HfWSi in Pnma, Zn_Si defect, substitution level 1/8; HSE06; ΔE_sub 1.59 eV
Hg3ZnS2Se2 in Pmm2, I_S defect (next to 4 Hg), substitution level 1/8; MACE-MPA-0+D3(BJ) (machine-learned potential); ΔE_sub -0.24 eV
In3Ga4P5As2 in R3m, Zn_Ga defect (site 3 of 4), substitution level 1/12; HSE06 (remark: doubtful: it includes the strain energy of another functional's geometry); ΔE_sub 0.94 eV
phosphorus, Te_P defect in a sheet, substitution level 1/48; HSE06; ΔE_sub 1.64 eV
Sr2Pt4CuAl3 in P-4m2, In substituting for Al (4-fold site), 1 in 12; PBEsol; ΔE_sub 0.57 eV
Mg2CdZn2O5 in I-4m2, La_Mg defect, substitution level 1/10; BEEF-vdW (remark: doubtful: it includes the strain energy of another functional's geometry); ΔE_sub -0.85 eV
Heusler MgNi2In in Fm-3m, Pb_Mg defect, substitution level 1/8; PBEsol (remark: doubtful); ΔE_sub 1.17 eV
red lead in Pbam, Se_Pb defect (site 1 of 2), substitution level 1/12; HSE06; ΔE_sub 0.87 eV
natrochalcite-type NaH3Co2Mo2O10, Ga_Co defect, substitution level 1/4; r2SCAN; ΔE_sub -0.91 eV
TiWP2 in P-3m1, Mo substituting for W, 1 in 9; AM05 (remark: doubtful: it includes the strain energy of another functional's geometry); ΔE_sub -0.43 eV
Fe4NiAl5 in P4/mmm, Au_Ni defect, substitution level 1/4; PBEsol; ΔE_sub 0.78 eV
TaW7 in P4/mmm, Pb_Ta defect, substitution level 1/4; PBEsol; ΔE_sub 3.73 eV